r2SCAN meta-GGA run on In2NbS2 (R3m), wavelength: 633, thickness: 10 finished: ΔR between polarizations at 633 nm = 24 points
DFT (PBEsol) run on Li3Cu2P2 (P-4m2), wavelength: 633, thickness: 10 finished: ΔR between polarizations at 633 nm = 1 points, a* minus b* in the CIE L*a*b* colour space = 22